Simulation summary

| Compound | Space group | Case | Functional | Result |
|---|---|---|---|---|
| C9H6Cu3O9 | P21/m | - | r2SCAN+rVV10 | Curie temperature 12 K; molecular-field ordering temperature 47 K; θ_CW 47 K; bandwidth of the spin-wave dispersion 47 meV |
| SrIr2P2 | P3221 | - | r2SCAN shifted to the HSE06 gap | long-wavelength limit of the optical refractive index n_∞ 5.31; optical dielectric constant 28.1; refractive index at a wavelength of 589 nm 3.90; Δn(λ → ∞) 0.449; birefringence value (Δn) at λ = 589 nm 0.528; threshold energy for direct absorption of 1 per micrometer 0.62 eV |
| Sc2PdPtSb2 | Pm | 121Sb Mössbauer spectrum | DFT (r2SCAN) | ⟨δ⟩ relative to InSb 2.03 mm/s |
| Sr2BiGeSe5 | Cmc21 | - | r2SCAN+rVV10 | DOS(E_F) 0.046 per eV per atom |